compound	system	theory	remark	log10 k_−1 (k_−1 in s⁻¹, reverse step, ZPE-corrected) at 125 °C	log10 k_−1 (k_−1 in s⁻¹, reverse step, ZPE-corrected) at 400 °C
O vacancy near the interface in HfO2/SiO2/Si(001)	0.3 Å into the Si from interface 1, the upper (001) face of Si against SiO2, total charge +1, reaction: Si-H-Si → Si-Si + H on a nearby anion	HISS + transition-state theory with a kT/h prefactor	one path at one site in one model; the products have a lower arrangement; not checked against measurements	-4.9	2.6
SiO2 on Si(001)	Si dangling bond (backed by three Si, a model of the Pb1 centre) near the interface, 0.6 Å into the Si from interface 2, total charge 0, reaction: Si-H + H2O → Si-OH + H2	HSE06 + transition-state theory with a kT/h prefactor	one path at one site in one model; the products have a lower arrangement; not checked against measurements	-5.9	2.0
SiO2 on strained Si0.75Ge0.25(001), lattice-matched in-plane to Si	Si dangling bond (backed by two Si and one Ge, a model of the Pb1 centre) near the interface, 1.0 Å into the Si0.75Ge0.25 from interface 1, total charge +1, reaction: Si-H → bare Si + H in a nearby bond	HSE06 + transition-state theory with a kT/h prefactor	one path at one site in one model; this method missed its lab check	6.3	9.3